Calculated properties

transition-state theory on rev-vdW-DF2//r²SCAN+rVV10 gives bis(ethylbenzene)molybdenum adsorbed on SiOCH model surface of methylated a-SiO2 (2.8 Si-CH3/nm², 1.4 OH/nm²) (1.45 nm² cell, gas at 10 Pa) (remark: not checked against measurements; one patch of a glass that a learned potential made; the slab may have a lower form) a log10 of the equilibrium fractional coverage by the intact molecule at 250 °C, ignoring reactions of -7.7.